Calculated properties

Formula  Space group  Case  Method  Remark  Result
SnGeSi4N8  Pm  neutral Sn-on-Si antisite (site 3 of 4), 28-atom cell, from the pure elements  MACE-MPA-0 (machine-learned potential)  -  E$_{f}$ 3.95 eV
GaLiTe$_{2}$  R3m  (11$\bar{2}$0) face, slab thickness = 19.8 Å  DFT (LDA)  -  E$_{vac}$ − E$_{VBM}$ 5.24 eV
anti-rutile NTi$_{2}$  -  (001) face, slab thickness = 7.5 Å  DFT-r2SCAN  -  E$_{vac}$ − E$_{F}$ 3.14 eV
ordered GeS$_{0.5}$Se$_{0.5}$  P2$_{1}$/m  -  DFT (LDA)  -  compression modulus 43 GPa
ordered Hf$_{0.25}$Zr$_{0.5}$Ti$_{0.25}$O$_{2}$  I$\bar{4}$  neutral oxygen-site vacancy (3-fold site), 24-site supercell, all Δμ = 0 relative to the elemental phases  DFT-r2SCAN  doubtful: it includes the strain energy of another functional's geometry  E$_{f}$ 6.37 eV
ordered Mg$_{0.5}$Zn$_{0.5}$O  P4/mmm  (110) face, slab thickness = 10.6 Å  DFT-PBEsol  -  ⟨d$_{NN}$⟩ 2.111 Å; slab thickness d between the centres of the outermost atoms 8.610 Å; smallest interatomic separation 2.092 Å
ordered Sn$_{0.5}$Ge$_{0.5}$S  Pmc2$_{1}$  -  rev-vdW-DF2  -  electron band mass 0.33 mₑ
ordered CoGe$_{0.25}$Si$_{0.75}$  R3  zinc-for-cobalt substitution (next to 6 Co, 1 Ge and 6 Si), on 1 of 16 sublattice sites  DFT-PBEsol  -  unit-cell parameter a 6.300 Å; c 7.794 Å; average distance from the impurity site to the 13 nearest atoms 2.596 Å; relative change in volume per atom 1.741 %